Computed values

* calcium copper silicide (CaCu5Si2) (Immm): DFT-r2SCAN elastic stiffness C44 18.9 GPa, elastic stiffness C55 59.6 GPa, elastic stiffness C66 51.7 GPa
* BaRhInSn intermetallic (R3m): DFT-r2SCAN elastic stiffness C11 104 GPa, elastic stiffness C12 55.1 GPa, elastic stiffness C13 37.7 GPa, elastic stiffness C33 62.0 GPa, elastic stiffness C44 25.3 GPa, elastic stiffness C14 -2.3 GPa
* Gd3BiO7 (Cmcm): DFT-r2SCAN elastic stiffness C44 81.8 GPa, elastic stiffness C55 82.7 GPa, elastic stiffness C66 73.8 GPa
* Mg3In2Sn6 intermetallic (P-1): DFT-r2SCAN elastic stiffness C11 58.8 GPa, elastic stiffness C12 42.9 GPa, elastic stiffness C13 36.0 GPa, elastic stiffness C22 49.9 GPa, elastic stiffness C23 36.2 GPa, elastic stiffness C33 54.3 GPa
* SrPd8Cu4 intermetallic (I4/mmm): DFT-r2SCAN elastic stiffness C11 230 GPa, elastic stiffness C12 94.4 GPa, elastic stiffness C13 105 GPa, elastic stiffness C33 211 GPa, elastic stiffness C44 43.9 GPa, elastic stiffness C66 43.6 GPa
* Mg2AlSi2 (P4/mbm): DFT-r2SCAN elastic stiffness C11 131 GPa, elastic stiffness C12 83.6 GPa, elastic stiffness C13 37.3 GPa, elastic stiffness C33 109 GPa, elastic stiffness C44 13.9 GPa, elastic stiffness C66 70.8 GPa
* YHf2NiCu2Al3 (Amm2): DFT-r2SCAN elastic stiffness C44 62.3 GPa, elastic stiffness C55 104 GPa, elastic stiffness C66 86.3 GPa
* calcium lanthanum silicide (Ca3La3Si4) (Amm2): DFT-r2SCAN elastic stiffness C11 99.1 GPa, elastic stiffness C12 34.2 GPa, elastic stiffness C13 27.3 GPa, elastic stiffness C22 123 GPa, elastic stiffness C23 17.9 GPa, elastic stiffness C33 109 GPa